DFT results

Compound; System; Functional; Remark; Result
amorphous InGaZnO4; "Ga atom (bonded to 4 O; 3.71 Å from the defect) at an O vacancy (charge +2; the missing O was bonded to 1 In, 1 Ga and 1 Zn; nearest metals Ga at 2.1 Å, Zn at 2.1 Å, In at 2.5 Å, Ga at 3.0 Å and Zn at 3.4 Å)"; r2SCAN; "such values missed their lab check; a learned potential made the glass"; "quadrupole interaction constant C_Q of the ⁷¹Ga nucleus 17.4 MHz; asymmetry ηQ of the quadrupole coupling tensor 0.54"
amorphous mixed oxide of indium, gallium and zinc in the atomic proportions 1:4:1; "Ga atom (bonded to 4 O; 2.96 Å from the defect) at an O vacancy (charge 0; the missing O was bonded to 1 In and 2 Ga; nearest metals Ga at 1.6 Å, Ga at 1.7 Å, In at 2.0 Å, Ga at 3.0 Å and Ga at 3.3 Å)"; LAK on r²SCAN geometries; "such values missed their lab check; a learned potential made the glass"; quadrupole interaction constant C_Q of the ⁷¹Ga nucleus 12.9 MHz
am-Ga₂O₃; "Ga atom (bonded to 5 O; 2.42 Å from the defect) at an O vacancy (charge +2; the missing O was bonded to 3 Ga; nearest metals Ga at 2.3 Å, Ga at 2.4 Å, Ga at 2.7 Å, Ga at 3.0 Å and Ga at 3.3 Å)"; LAK on r²SCAN geometries; "such values missed their lab check; a learned potential made the glass; the sign means little, as η is near 1"; quadrupole interaction constant C_Q of the ⁷¹Ga nucleus 16.6 MHz
amorphous mixed oxide of indium, gallium and zinc in the atomic proportions 1:3:2; "Ga atom (bonded to 4 O; 2.97 Å from the defect) at interstitial H (charge -1; as H on metal; nearest metals Ga at 1.6 Å, Zn at 2.0 Å, Ga at 2.6 Å, Ga at 2.9 Å and Ga at 3.0 Å)"; LAK on r²SCAN geometries; "such values missed their lab check; a learned potential made the glass; usually not the lowest form at this charge"; quadrupole interaction constant C_Q of the ⁷¹Ga nucleus -21.6 MHz